Computed values

GeSe2 in non-crystalline form, one H2 molecule, static structure, most stable location in one simulation box, center-to-nearest-atom distance in undisturbed glass: 3.24 Å, shortest contact: H···Se 3.01 Å
functional: r2SCAN+rVV10
remark: a learned potential made the glass
molecular Bader charge: -0.02 e
bond length of the molecule: 0.749 Å
maximum atomic displacement of the glass: 0.06 Å
deformation energy of the glass: 0.00 eV